Calculated properties

Calculations on the reaction C5H7O2* + H2O → Hacac + OH* at a full inhibitor layer of acetylacetone (enol) (bound by Hacac + OH* → C5H7O2* + H2O; 2.8 per nm²) on native oxide of Co metal (wurtzite CoO(0001) model, 5.7 bridging OH groups per nm²) (cell footprint 1.40 nm²) with r2SCAN+rVV10 yield a newly formed O-Co bond length in the product of 2.04 angstrom.